Calculated properties

formula & space group & case & theory & remark & result \\
\hline
reaction Ir(Me-amd)(CO)2* → Ir(CO)2* + Me-amd* on Ir(111) precovered with 7.4 Si per nm² & - & 1.61 nm² cell, Me-amd: N,N'-dimethylacetamidinate & rev-vdW-DF2 & this method missed its lab check on clean surfaces' barriers; the barrier may be far too high, as the path may not begin at the reactant's lowest pose; the path may rise further; only an estimate, as no saddle converged & E_TS − E(gas-phase reactant) -1.62 eV \\
free-standing (101) slab of tetragonal (P42/nmc) Hf0.5Zr0.5O2 with 5 cation layers & - & indexed using lattice parameters 3.6, 3.6 and 5.2 Å, alternating planes of hafnium and zirconium, uptake of 3 HCl per 45 Å² cell on each face & r2SCAN+rVV10 & not checked against measurements; the bare film is only metastable; it may have no barrier to the lower form; only metastable & integral adsorption energy per HCl, starting from the uncovered film (negative for exothermic uptake) -1.503 eV \\
(11-21) symmetric tilt grain boundary about [1-100] in h.c.p. Ru & - & uniaxial tension normal to the boundary at 0 K, in-plane lattice fixed, 40-site bicrystal, narrowest width 4.7 Å, boundary spacing 13 Å, 450 eV plane-wave cutoff, strain relative to the clean bicrystal's length & r²SCAN & - & maximally elongated Ru–Ru bond length, 0% strain 2.71 Å; largest void radius r_void to the nearest atomic center at ε = 0% 1.9 Å \\
gas-phase ligand exchange Ti(CH3)2Cp2 + AlCl3 → Ti(CH3)2CpCl + AlCpCl2 & - & - & ωB97X-D3(BJ) & - & Δ_rS(298 K, 1 bar) 52.7 J/(mol K); zero-point energy correction to the reaction enthalpy -8.6 kJ mol⁻¹ \\
tetragonal STO & I4/mcm, No. 140 & cobalt-for-titanium substitution, charge 0, spin 1/2, about C1 symmetry, nucleus: O with 1 Co at 1.82 Å, 1 Ti at 2.16 Å and 4 Sr at 2.67 to 2.74 Å, 1.82 Å from the atom with the most spin & HSE & some of the distortion may be the host's own & isotropic part of the ¹⁷O hyperfine tensor -7.03 MHz; ¹⁷O dipolar hyperfine coupling T (A∥ = a_iso + 2T) -16.8 MHz; ¹⁷O quadrupole coupling constant -8.06 MHz; quadrupole asymmetry parameter 0.34; local spin population from Voronoi analysis 0.037 electrons; local s-channel spin population (PAW-sphere projection) 0.001 electrons \\
adsorbed CH3CH(CH3)N on Al-terminated Ni2Al3(10-11) & - & - & optB88-vdW//rev-vdW-DF2 & the same calculation in rev-vdW-DF2 missed its lab check & formation energy w.r.t. CH4(g) + NH3(g) + H2(g) 0.47 eV \\
RhCl2* → RhCl* + Cl* on I-precovered Al/Rh-terminated RhAl(110) (4.9 I/nm²) & - & supercell area of 1.01 nm² & r2SCAN+rVV10//rev-vdW-DF2 & the same calculation in rev-vdW-DF2 missed its lab check on clean surfaces' barriers; the saddle has no imaginary mode on a rigid slab & intrinsic activation energy of the surface step, from the adsorbed reactant 0.28 eV; transition-state energy relative to the separately adsorbed products 0.77 eV; transition-state energy relative to that on the clean surface, both referenced to the gas phase 1.04 eV \\
InF3 (01-12) surface & - & ligand transfer F* + SnCl4 → Cl* + SnFCl3, which hands Cl to a top In atom (originally bonded to 6 F), 1.17 nm² supercell & RPBE//r2SCAN+rVV10 & r2SCAN+rVV10 missed its lab check on barriers; a higher saddle may lie on the way; a lower path may exist; a more strongly bound state lies off this path; the barrier may be largely the molecule's release from another site; the saddle may be that of another motion & overall barrier height with desorption, max(E_j − E_i) for state j after state i 0.49 eV \\
reaction Ni(CH2CHCH2)2(g) + 3 Al(CH3)3(g) → NiAl(s) + 2 Al(CH2CHCH2)(CH3)2(g) + 5/4 C2H4(g) + 5/2 CH4(g) & - & - & rev-vdW-DF2 & this method missed its lab check, putting depositions too far uphill & reaction energy (electronic) -2.50 eV; Δ_rG at 200 °C, p_i = 1 bar for every gas -3.05 eV; Δ_rG at 300 °C, p_i = 1 bar for every gas -3.18 eV; Δ_rG at 400 °C, p_i = 1 bar for every gas -3.31 eV \\
InP(110) (clean surface) & - & Cl atom (bonded to In of the surface) of the adsorbed product of the step TiCl4 → TiCl3* + Cl*, areal coverage of 0.68 per square nanometer & PBEsol ΔSCF on r2SCAN+rVV10 geometries & not checked against measurements; the product may have lower forms & Cl 2p3/2 core-level shift (CLS) from the line of Cl bound to Ti in gas-phase TiCl4 -3.45 eV \\
ferroelectric o-phase (Pca21) Hf0.5Zr0.5O2 (001) layer between two grounded O-terminated IrO2 (100) contacts & - & 8 cation planes thick, ordered alloy, rutile IrO2 strained to fit the film, abrupt single-domain model, polarization counted from cubic fluorite, with 1 O removed for each outermost cation at its top interface, polarized toward the top interface & LDA on r2SCAN+rVV10 geometries & not checked against measurements; some inner layers became tetragonal or distorted; an electrode reconstructed & out-of-plane electric field in the film (negative when opposite to the polarization) -9.8 MV/cm \\
bond scission step Si2Cl6* → SiCl2SiCl3* + Cl* on the Co/Si-terminated (100) facet of CoSi decorated with Co adatoms at 20.5 nm⁻² & - & supercell area of 1.17 nm² & harmonic transition-state theory on RPBE//rev-vdW-DF2 & it may split as it lands; may be too fast, as any rise to the separated fragments isn't counted; further bonds break past the saddle; the reactant is unbound in this method, so this means little & log10 of the forward rate constant in s⁻¹ at 200 °C 9.4; log10 of the forward rate constant in s⁻¹ at 300 °C 9.9; log10 of the forward rate constant in s⁻¹ at 400 °C 10.3 \\